Crystal; Space group; Functional; Result
CaSr2Cs3F9; No. 164; r2SCAN meta-GGA; "distance between the nearest calcium and fluorine atoms 2.25 Å; distance between the nearest strontium and fluorine atoms 2.38 Å; distance between the nearest cesium and fluorine atoms 3.29 Å"
In5LaSr4; No. 123; r2SCAN meta-GGA; "distance between the nearest lanthanum and indium atoms 3.43 Å; distance between the nearest strontium and indium atoms 3.51 Å"